At the r²SCAN level, Pb2Sn2Se2STe in Pmm2 shows an energy of mixing from Pb2Sn2S3Te and Pb2Sn2Se3Te in the Pmm2 structure of -3.555 meV/atom.